Calculated properties

Within r²SCAN, Ta₇NbN₆ (C2/m) is found to have a heat of formation of -1.07 eV atom⁻¹.
Within HSE, the (001) PbTe₂ surface (Pnnm) (11.8 Å thick) is found to have a theoretical lowest direct bandgap of 0.558 eV.